First-principles data

## Ta2Ti2Cu3 (space group P3m1)
r2SCAN meta-GGA results
aggregate shear-wave velocity V$_{S}$: 2.595 km s⁻¹
θ$_{D}$ from elastic constants: 353.0 K

## Hf$_{2}$ZrTiGe$_{4}$O$_{16}$ (space group Pmm2, #25)
SevenNet-0 (machine-learned potential) results
aggregate shear-wave velocity V$_{S}$: 3.767 km s⁻¹
θ$_{D}$ from elastic constants: 561.1 K

## Ba$_{2}$Au$_{4}$SiGeS$_{4}$Se$_{4}$ (space group P2, #3)
MACE-MPA-0 (machine-learned potential) results
aggregate shear-wave velocity V$_{S}$: 0.921 km s⁻¹
θ$_{D}$ from elastic constants: 101.9 K

## Cd2Pb4Sn6Te10SeS (space group P1)
PET-MAD-S 1.6 (machine-learned potential) results
aggregate shear-wave velocity V$_{S}$: 1.443 km s⁻¹
θ$_{D}$ from elastic constants: 150.2 K

## In5Ga3 (space group Fmmm)
DFT (PBEsol) results
aggregate shear-wave velocity V$_{S}$: 1.081 km s⁻¹
θ$_{D}$ from elastic constants: 128.8 K

## Ni7Cu2 (space group P-31m)
DFT (PBEsol) results
aggregate shear-wave velocity V$_{S}$: 3.166 km s⁻¹
θ$_{D}$ from elastic constants: 480.5 K

## gadolinium yttrium carbide (GdY$_{3}$C$_{8}$) (space group Immm, #71)
MACE-MPA-0 (machine-learned potential) results
aggregate shear-wave velocity V$_{S}$: 2.790 km s⁻¹
θ$_{D}$ from elastic constants: 386.0 K

## CrAl$_{4}$ intermetallic (space group I4/m, #87)
DFT (PBEsol) results
aggregate shear-wave velocity V$_{S}$: 2.780 km s⁻¹
θ$_{D}$ from elastic constants: 385.7 K

## Zn$_{3}$CdHgSeTe$_{4}$ (space group Pm, #6)
Stillinger-Weber (force field) results
aggregate shear-wave velocity V$_{S}$: 1.825 km s⁻¹
θ$_{D}$ from elastic constants: 197.8 K

## Ca$_{2}$Rh$_{2}$Fe$_{2}$As$_{3}$P (space group C2, #5)
SevenNet-l3i5 (machine-learned potential) results
aggregate shear-wave velocity V$_{S}$: 2.361 km s⁻¹
θ$_{D}$ from elastic constants: 307.7 K

## Fe$_{6}$Pd$_{8}$CoNi intermetallic (space group Cmmm, #65)
EAM (force field) results
aggregate shear-wave velocity V$_{S}$: 2.320 km s⁻¹
θ$_{D}$ from elastic constants: 328.1 K

## Hf$_{4}$Ti$_{2}$Si$_{3}$Ge (space group Amm2, #38)
r2SCAN meta-GGA results
aggregate shear-wave velocity V$_{S}$: 3.396 km s⁻¹
θ$_{D}$ from elastic constants: 432.3 K

## CoNi$_{4}$Al$_{3}$ intermetallic (space group Cmmm, #65)
EAM (force field) results
remark: doubtful: it relaxed to a cell whose proportions differ from the given one's by over 8%
aggregate shear-wave velocity V$_{S}$: 3.208 km s⁻¹
θ$_{D}$ from elastic constants: 473.3 K

## Co4Ga3Ge (space group P4/mmm)
DFT (PBEsol) results
aggregate shear-wave velocity V$_{S}$: 2.598 km s⁻¹
θ$_{D}$ from elastic constants: 384.6 K

## hafnium aluminum gallium sulfide (Hf$_{8}$Al$_{3}$GaS$_{2}$) (space group P1, #1)
PET-OMAD-S (machine-learned potential) results
remark: doubtful: it relaxed to a cell whose proportions differ from the given one's by over 8%
aggregate shear-wave velocity V$_{S}$: 2.343 km s⁻¹
θ$_{D}$ from elastic constants: 293.3 K

## Ir$_{3}$Rh$_{3}$Co$_{10}$ intermetallic (space group C2, #5)
PET-OMat-S (machine-learned potential) results
aggregate shear-wave velocity V$_{S}$: 2.950 km s⁻¹
θ$_{D}$ from elastic constants: 418.1 K

## Mg$_{2}$ZnCdS$_{3}$Se (space group Amm2, #38)
MACE-MPA-0 (machine-learned potential) results
aggregate shear-wave velocity V$_{S}$: 2.378 km s⁻¹
θ$_{D}$ from elastic constants: 275.1 K

## Hg$_{8}$S$_{6}$TeSe (space group Pm, #6)
Stillinger-Weber (force field) results
aggregate shear-wave velocity V$_{S}$: 1.666 km s⁻¹
θ$_{D}$ from elastic constants: 187.1 K

## calcium magnesium sulfide (Ca$_{2}$MgS$_{3}$) (space group Immm, #71)
DFT (PBEsol) results
aggregate shear-wave velocity V$_{S}$: 3.998 km s⁻¹
θ$_{D}$ from elastic constants: 479.9 K

## Cs$_{3}$KSc$_{2}$In$_{2}$O$_{8}$ (space group C2/m, #12)
SevenNet-l3i5 (machine-learned potential) results
aggregate shear-wave velocity V$_{S}$: 2.741 km s⁻¹
θ$_{D}$ from elastic constants: 357.3 K

## Ca$_{2}$Sn$_{2}$Se$_{3}$S (space group I4/mmm, #139)
DFT (PBEsol) results
aggregate shear-wave velocity V$_{S}$: 2.498 km s⁻¹
θ$_{D}$ from elastic constants: 282.0 K

## V$_{12}$Ir$_{3}$Rh intermetallic (space group Fm-3, #202)
MACE-MPA-0 (machine-learned potential) results
aggregate shear-wave velocity V$_{S}$: 3.133 km s⁻¹
θ$_{D}$ from elastic constants: 438.5 K

## Cd$_{6}$TeS$_{4}$Se (space group Cm, #8)
PET-OMat-S (machine-learned potential) results
aggregate shear-wave velocity V$_{S}$: 1.806 km s⁻¹
θ$_{D}$ from elastic constants: 198.3 K

## CdHgZn$_{2}$Sn$_{4}$Sb$_{8}$ (space group C2, #5)
MACE-MPA-0 (machine-learned potential) results
aggregate shear-wave velocity V$_{S}$: 1.377 km s⁻¹
θ$_{D}$ from elastic constants: 142.6 K

## V4WSn (space group Cmmm)
PET-MAD-S 1.6 (machine-learned potential) results
aggregate shear-wave velocity V$_{S}$: 2.800 km s⁻¹
θ$_{D}$ from elastic constants: 379.0 K

## MnNi3Sn8 (space group P422)
MACE-MPA-0 (machine-learned potential) results
aggregate shear-wave velocity V$_{S}$: 1.971 km s⁻¹
θ$_{D}$ from elastic constants: 242.9 K

## Mg$_{4}$SiGeO$_{8}$ (space group F-43m, #216)
DFT (PBEsol) results
aggregate shear-wave velocity V$_{S}$: 5.209 km s⁻¹
θ$_{D}$ from elastic constants: 804.7 K
frequency of the highest optical mode at Γ in the computed cell: 779.8 cm-1

## strontium calcium lanthanum telluride (Sr$_{2}$CaLaTe$_{4}$) (space group P2/m, #10)
HSE06 hybrid DFT results
aggregate shear-wave velocity V$_{S}$: 2.172 km s⁻¹
θ$_{D}$ from elastic constants: 219.6 K

## MgGaAlSe2STe (space group P1)
PET-OMat-S (machine-learned potential) results
aggregate shear-wave velocity V$_{S}$: 2.182 km s⁻¹
θ$_{D}$ from elastic constants: 240.4 K

## Zr$_{4}$Co$_{3}$NiBi$_{4}$ intermetallic (space group P-43m, #215)
MACE-MPA-0 (machine-learned potential) results
aggregate shear-wave velocity V$_{S}$: 2.592 km s⁻¹
θ$_{D}$ from elastic constants: 316.9 K

## manganese cadmium aluminum oxide (MnCdAl$_{4}$O$_{8}$) (space group F-43m, #216)
MACE-MPA-0 (machine-learned potential) results
aggregate shear-wave velocity V$_{S}$: 3.847 km s⁻¹
θ$_{D}$ from elastic constants: 585.4 K

## hafnium zirconium titanium oxide (Hf$_{4}$Zr$_{3}$TiO$_{4}$) (space group Cm, #8)
MACE-MPA-0 (machine-learned potential) results
aggregate shear-wave velocity V$_{S}$: 2.605 km s⁻¹
θ$_{D}$ from elastic constants: 349.7 K